Calculated properties

When H-decorated N_Si near the (001) Si–HfO2 interface (2.1 Å deep in Si, interface 1, top HfO2/Si(001) interface) is calculated with HISS (remark: one site in one model; includes a wider rearrangement of the stack; not checked against measurements), the binding energy of H relative to a free H atom (positive if bound), charge state 0 before and after binding is 3.22 eV, the binding energy relative to an isolated H atom with the Fermi level at Si midgap (positive = bound) is 3.22 eV and the hydrogen binding energy referenced to the free atom for a Fermi level at the silicon conduction band edge (positive when bound) is 2.84 eV.
We ran DFT (r2SCAN) on N_O accompanied by added H near the interface of an a-SiO2 layer on a-InGaZnO4 (model #2) (6.4 Å from interface 1 on the amorphous InGaZnO4 side) (remark: one site in one model; its depth differs with its charge; not checked against measurements) and found that its binding energy of H relative to a free H atom (positive if bound), charge state 0 before and after binding is 4.29 eV, its Eb(H) at EF = midgap of a-InGaZnO4 (vs. free H atom, Eb > 0 means bound) is 4.01 eV and its Eb(H) at EF = EC of a-InGaZnO4 (vs. free H atom, Eb > 0 means bound) is 3.26 eV.
We ran HISS on a Si vacancy with added H near the interface of pseudomorphic Si0.75Ge0.25 on Si(001) (in the Si0.75Ge0.25, 3.4 Å away from interface 1) (remark: one site in one model; a nearby site is lower; a lower state of another sort isn't counted; not checked against measurements) and found that its binding energy of H relative to a free H atom (positive if bound), charge state 0 before and after binding is 3.25 eV, its binding energy of H relative to a free H atom (positive if bound), charge state -1 before and after binding is 3.31 eV and its Eb vs. free H atom (EF = Ev + Eg/2 in Si0.75Ge0.25, > 0 if bound) is 3.25 eV.
When Si on Ga's site with added H near the interface of Si3N4 on the polar faces of GaN (5.9 Å into the GaN from interface 1, the Ga face, (0001), of GaN against Si3N4) is calculated with hybrid DFT (HSE06) (remark: one site in one model; not checked against measurements), the energy gain on capture of a neutral H atom from vacuum (Fermi level at the GaN conduction-band minimum, positive if exothermic) is 1.14 eV.
We ran hybrid DFT (HSE06) on an O vacancy with added H near the interface of amorphous HfO2 on amorphous InGaZnO4 (0.8 Å into the amorphous InGaZnO4 from interface 1) (remark: one site in one model; a nearby site is lower; a lower state of another sort isn't counted; includes a wider rearrangement of the stack; a lower structure may be missing; the passivant doesn't stay bonded at the defect; not checked against measurements) and found that its binding energy of H relative to a free H atom (positive if bound), charge state +2 before and after binding is 0.67 eV, its hydrogen binding energy (positive when bound, relative to the free atom) for EF at the top of the valence band of amorphous InGaZnO4 is 5.92 eV, its Eb(H) at EF = midgap of a-InGaZnO4 (vs. free H atom, Eb > 0 means bound) is 4.61 eV and its Eb(H) at EF = EC of a-InGaZnO4 (vs. free H atom, Eb > 0 means bound) is 3.30 eV.
When an O vacancy with added H near the interface of SiO2 on the polar faces of GaN (SiO2/GaN interface #2 (N-polar, (000-1)), 1.4 Å on the amorphous SiO2 side) is calculated with HISS (remark: one site in one model; not checked against measurements), the binding energy of H relative to a free H atom (positive if bound), charge state 0 before and after binding is 0.86 eV.
We ran HISS on an O vacancy with added H near the interface of monoclinic HfO2(001) on amorphous SiO2 (5.9 Å into the monoclinic HfO2 from interface 1) (remark: one site in one model; includes a wider rearrangement of the stack; its depth differs with its charge; not checked against measurements) and found that its binding energy of H relative to a free H atom (positive if bound), charge state -1 before and after binding is 2.97 eV and its binding energy (positive if bound) relative to a free H atom (Fermi level at the CBM of monoclinic HfO2) is 2.84 eV.